Calculated properties

PBEsol predicts that Nb2RuCo3 in P63/mmc has a v_t (polycrystal) of 3.197 km/s and a Debye characteristic temperature from elastic data of 454.5 K.
PET-OMat-S+D3(BJ) (machine-learned potential) predicts that Sr2Y2Cu2SeSTe4 in Amm2 has a v_t (polycrystal) of 2.318 km/s and a Debye characteristic temperature from elastic data of 259.1 K.
r²SCAN predicts that CoRu3Ni4Si4 in Pm has a v_t (polycrystal) of 3.344 km/s and a Debye characteristic temperature from elastic data of 493.6 K.
MACE-MPA-0 (machine-learned potential) predicts that B8C4Se3S in C2 has a v_t (polycrystal) of 5.459 km/s and a Debye characteristic temperature from elastic data of 836.8 K.